1. orthorhombic Ge4SSe3 in #74: DFT (PBEsol) formation energy -0.25 eV/atom
2. rocksalt OSr: optB88-vdW formation energy -3.25 eV/atom; vs observed: formation enthalpy = -141.1 kcal/mol (298 K)
3. hexagonal BFeV in #189: MS2 (remark: doubtful: it includes the strain energy of another functional's geometry) formation energy -0.54 eV/atom
4. filled skutterudite CaOs4Sb12: DFT (r2SCAN) formation energy -0.17 eV/atom
5. tetragonal Cd2PtZn in #123: RPBE (remark: doubtful: it includes the strain energy of another functional's geometry) formation energy -0.10 eV/atom
6. orthorhombic Co3Mo2Pt3 in #47: DFT (PBEsol) formation energy -0.08 eV/atom
7. cubic BBaF4I in #216: LAK formation energy -3.10 eV/atom
8. Lu3Pt2PdBi3 in Imm2: DFT (PBEsol) formation energy -0.99 eV/atom